compound  symmetry  system  theory  remark  density of states within about 0.4 eV of the Fermi level [states/eV per atom]
NiPtSi₂  P4mm, no. 99  Pt-site Ag (Ag_Pt), 1 out of 8  r²SCAN  -  0.304
Si₄Ge₃Sn  P3m1, no. 156  -  rev-vdW-DF2  -  0.124
Nb₂TaN₃  Cm, no. 8  N-site S (S_N) (next to 3 Nb and 3 Ta), 1 out of 18  vdW-DF-C09  -  0.092
Ru₄NbTaTi₂  P4/mmm, no. 123  -  PBE  doubtful  0.798